First-principles data

- ZnSnO3 (space group Pnma): GGA-PBE energy relative to the P2/c structure -97.12 meV/atom
- M-YTaO4 (space group C2/c): MACE-MPA-0 (machine-learned potential) energy relative to the P2/c structure 4.37 meV/atom
- YNbO4 (space group P2/c), started as Pc: GGA-PBEsol energy relative to the P2/c structure 0.00 meV/atom
- ordered Si0.5Sn0.5 (space group P63mc): DFT-LDA (remark: doubtful: it includes the strain energy of another functional's geometry) energy relative to the P2/c structure -76.56 meV/atom